First-principles data

S substituting for Cu at the Σ5 (210)[001] symmetric tilt grain boundary in fcc Cu, one S atom per 0.14 nm² of boundary, pulled along its normal at 0 K with the lateral lattice held, 30-site bicrystal 3.6 Å across at its narrowest with boundaries 12 Å apart | PBEsol (remark: not checked against measurements) | last normal stress before it first gives way 7.5 GPa